First-principles data

formula  symmetry  case  method  difference between the highest and lowest coefficients of linear thermal expansion along the lattice axes over 300–1200 K, from molecular dynamics with a universal machine-learning interatomic potential [ppm/°C]
cubic LiPdIn2 intermetallic  Fm-3m  temperature: 1200  PET-MAD  0.0
cubic platinum tin germanide (PtSnGe)  F-43m  temperature: 1200  PET-MAD  0.0
Ba2Sc2O5  P4/mmm  temperature: 1200  PET-MAD  6.4